DFT results

1. non-crystalline Al2O3 carrying 7.2 fluorine atoms per nm² of surface, surface Al atom (bonded to F and 4 O, and to Cl of the adsorbate; 1.7 Å below the adsorbate-free surface's top heavy atom) beside intact adsorbed AlCl3, coverage 0.90 per nm²: r²SCAN ΔSCF on r²SCAN+rVV10 geometries (remark: its lab check passed, but had no case like this; one small patch, and a learned potential made the glass; the surface is metastable, as it has a lower form; its calibration, in a metal, may not carry over; a bond of the surface opens) binding energy E_b of the aluminum 2p3/2 level with respect to the vacuum level of the surface without adsorbates (calibrated to one measured line) 81.82 eV